First-principles data

We ran rev-vdW-DF2 on CH₂C(C)C(C)CHCHCC/Ru(0001) (remark: this method missed its lab check) and found that its formation energy ΔEf with respect to gaseous CH₄ and H₂ is 9.20 eV.